Simulation summary

formula	space group	system	functional	change in relaxation volume upon pair formation [Å³]	maximum displacement d_max of the host atoms [Å]	Bader charge on As [e]	closest As-Ni contact [Å]	displacement of As from the ideal lattice site [Å]
Ni1 Si1	No. 62	As–As solute pair (both atoms on Si lattice sites), MnP-type, supercell with 96 lattice sites, 3.19 Å apart after relaxation, sites 3.16 Å apart in the perfect lattice, 2 host neighbours in common	r2SCAN meta-GGA	0.0	0.06	-0.13	2.29	0.03